First-principles data

Formula, Space group, Case, Functional, Remark, Calculated band gap [eV]
Cd2TeSO8, P-4m2, at 0.5 gigapascals, HSE06 hybrid DFT, doubtful: the cell may not be fully relaxed, 3.9